[r²SCAN+D3(BJ)] W3MoSSe7 (Cm): computed widest gap in the density of states around EF = 1.045 eV, computed HOMO-LUMO gap = 1.045 eV
[HISS] triclinic ZrS2I2 (#2): computed Eg^dir = 2.549 eV
[r²SCAN] tetragonal ZrNi2Si2 (#139), gallium-on-silicon substitution, doped with 10% gallium: N(E) within ~0.4 eV of EF = 0.606 states/eV per atom
[SevenNet-0 (machine-learned potential)] orthorhombic MgSc6Ir5 (#71): average volume per atom = 17.6 Å³/atom
[PBEsol] orthorhombic Cu2ZnGeTe2Se2 (#42): N(E) within ~0.4 eV of EF = 0.177 states/eV per atom, energy of mixing ΔE_mix (reference states: Cu2ZnGeTe4 and Cu2ZnGeSe4, both in space group I-42m) = 19.38 meV/atom
[HSEsol] Ca2CuO2Cl2 (I4/mmm), (100) surface, 5.7 Å film (remark: doubtful: it includes the strain energy of another functional's geometry): surface energy σ = 1.01 J m⁻²
[HSE06] NaSr2LaS4 (P2/m), neutral Sr vacancy (site 1 of 2), 32-atom cell: computed widest gap in the density of states around EF = 2.144 eV, computed HOMO-LUMO gap = 0.000 eV, cell spin magnetic moment = 1.999 Bohr magnetons, highest spin moment of any atom = 0.290 Bohr magnetons
[HSE06] hexagonal Zr2TiAl3 (#194), neutral aluminum antisite on the zirconium site, simulation box of 36 atoms: N(E) within ~0.4 eV of EF = 0.582 states/eV per atom
[PET-OMat-S (machine-learned potential)] tetragonal ordered MgSe0.5S0.5 (#115): elastic-constant Debye temperature TD = 289.9 K
[PET-MAD-S 1.6 (machine-learned potential)] InAlAsSb (Pmn21), (100) surface, 15.1 Å film: surface energy σ = 0.54 J m⁻²
[r²SCAN] orthorhombic Au8Ag3In2 (#65): unit-cell parameter a = 7.813 Å, length of lattice vector b = 16.95 Å, lattice constant c = 3.933 Å
[r²SCAN] Ta2CoSi2 (Immm): K0 = 241 GPa
[PBEsol] L21 HfNi2Ga: formation enthalpy = -0.60 eV/atom
[PBEsol] monoclinic GaAl3N2As2 (#6), tin-on-aluminum substitution (site 1 of 3), 1 out of 12: N(E) within ~0.4 eV of EF = 0.105 states/eV per atom
[r²SCAN] orthorhombic ZrNbFe2P2 (#31): unit-cell parameter a = 3.653 Å, length of lattice vector b = 6.220 Å, lattice constant c = 6.958 Å, density ρ = 7.516 g cm⁻³, average nearest-neighbor distance = 2.370 Å, mean P–neighbor distance (9 nearest neighbors) = 2.487 Å
[r²SCAN+rVV10] orthorhombic CoNi3Al3 (100) surface (#44), 5.3-Å-thick slab: computed electronic band gap = 0.00 eV
[LDA] hexagonal VCo3Ni3 (#176) (remark: doubtful: it includes the strain energy of another functional's geometry): formation enthalpy = -0.09 eV/atom
[PET-OMAD-S (machine-learned potential)] tetragonal CdZn2STe2 (#119): K0 = 52 GPa
[r²SCAN] trigonal CdHgSSe (11-20) surface (#156), 8.5-Å-thick slab: conduction band minimum below the vacuum level = 4.44 eV
[HSE06] monoclinic Tl2ZrSe3 (010) surface (#11), 4.0-Å-thick slab: computed electronic band gap = 2.60 eV
[r²SCAN+rVV10] tetragonal ordered Sr0.8Ca0.2S (#139): average volume per atom = 26.4 Å³/atom
[SOGGA] orthorhombic In2Al2NAs3 (#38): N(E) within ~0.4 eV of EF = 0.177 states/eV per atom
[HSE06] orthorhombic ZnGa2SnN4 (#25), neutral nitrogen interstitial, relative to the pure elements, supercell of 32 atoms (remark: doubtful: it includes the strain energy of another functional's geometry): formation energy = 3.96 eV
[optB88-vdW] In2Sb4Se4Te5, germanium-on-antimony substitution (site 3 of 4) in a sheet, doped with 25% germanium (remark: doubtful): vacuum work function = 5.27 eV